Computed values

TlNbO<sub>3</sub> (C2/c) | DD-r2SCANH with spin-orbit coupling | excess of the least direct gap over the band gap by DD-r2SCANH: 0.04 eV
RbInMo2O8 (P-3) | DD-r2SCANH with spin-orbit coupling | excess of the least direct gap over the band gap by DD-r2SCANH: 0.13 eV
BiGaO3 (Cm) | DD-r2SCANH with spin-orbit coupling | excess of the least direct gap over the band gap by DD-r2SCANH: 0.75 eV
normal spinel Mg<sub>2</sub>TiO<sub>4</sub> | DD-r2SCANH | excess of the least direct gap over the band gap by DD-r2SCANH: 0.00 eV
TlZnMoO<sub>4</sub>(OH) (Pnma) | DD-r2SCANH with spin-orbit coupling | excess of the least direct gap over the band gap by DD-r2SCANH: 0.00 eV
AgHgAuI<sub>4</sub> (I-4) | DD-r2SCANH with spin-orbit coupling | excess of the least direct gap over the band gap by DD-r2SCANH: 0.00 eV
La<sub>2</sub>AlO<sub>3</sub>N (I4mm) | DD-r2SCANH with spin-orbit coupling | excess of the least direct gap over the band gap by DD-r2SCANH: 0.00 eV
LiLuO2 (I41/amd) | DD-r2SCANH with spin-orbit coupling | excess of the least direct gap over the band gap by DD-r2SCANH: 0.00 eV
Cs<sub>2</sub>LiPS<sub>4</sub> (Fddd) | DD-r2SCANH with spin-orbit coupling | excess of the least direct gap over the band gap by DD-r2SCANH: 0.00 eV
LiLuS<sub>2</sub> (R-3m) | DD-r2SCANH with spin-orbit coupling | excess of the least direct gap over the band gap by DD-r2SCANH: 1.24 eV
CaSi<sub>2</sub>H<sub>4</sub>I<sub>2</sub> (C2/m) | DD-r2SCANH with spin-orbit coupling | excess of the least direct gap over the band gap by DD-r2SCANH: 0.42 eV
defect chalcopyrite HgGa2Se4 (I-4) | DD-r2SCANH with spin-orbit coupling | excess of the least direct gap over the band gap by DD-r2SCANH: 0.00 eV